{"compound": "reaction O2* → 2 O* on Ru(0001) precovered with 1.3 dmbd per nm²", "system": "1.59 nm² cell, dmbd: 2,3-dimethylbutadiene", "method": "harmonic transition-state theory on rev-vdW-DF2", "remark": "this method missed its lab check on clean surfaces' barriers", "log10 of the reverse rate constant in s⁻¹ at 300 °C, per site at unit coverages": -20.4}
{"compound": "reaction step from MoO2I2* and Si(CH3)3* to MoO2I* and SiI(CH3)3* on the Mo(110) facet", "method": "harmonic transition-state theory on RPBE//rev-vdW-DF2", "remark": "a bond is so stretched that an adsorbate may be little more than its pieces", "log10 of the reverse rate constant in s⁻¹ at 300 °C, per site at unit coverages": 3.2}
{"compound": "reaction chain-C6* → 2 CCC* on Si-terminated tetragonal MoSi2(112)", "system": "chain-C6: a chain of bare carbon atoms", "method": "harmonic transition-state theory on optB88-vdW//rev-vdW-DF2", "remark": "the same calculation in rev-vdW-DF2 missed its lab check on barriers; the surface itself rearranges", "log10 of the reverse rate constant in s⁻¹ at 300 °C, per site at unit coverages": -6.3}
{"compound": "the reaction B2* → 2 B* on Si-terminated C54-TiSi2(111)", "method": "harmonic transition-state theory on r2SCAN+rVV10//rev-vdW-DF2", "remark": "the same calculation in rev-vdW-DF2 missed its lab check on barriers; the surface itself rearranges; the saddle has no imaginary mode on a rigid slab; the barrier may be too low, as DFT didn't follow the whole path", "log10 of the reverse rate constant in s⁻¹ at 300 °C, per site at unit coverages": 0.5}